Computed values

Crystal  Symmetry  Case  Functional  Calculated bandgap [eV]
(110) Ti4RuAg surface  P4/mmm  thickness t = 4.2 Å  HSE06  0.00